formula & symmetry & case & functional & remark & result \\
\hline
In3AsSe3 & Cm & (001) surface & r²SCAN+rVV10 & may be polar & γ_surf 0.6 J m-2 \\
Ca₂Pb₃O₈ & C2/m & - & DFT (r2SCAN) & - & density ρ 6.54 g/cm^3; E_compound − E_competing phases 119 meV per atom; E_coh 4.33 eV/atom \\
InGa3N4 & I-42m & - & hybrid DFT (HSE06) & - & mean atomic volume 12 Å³/atom \\
PaBO₄ & I4₁/amd & - & DFT (r2SCAN) & - & E_f -3.3 eV/atom \\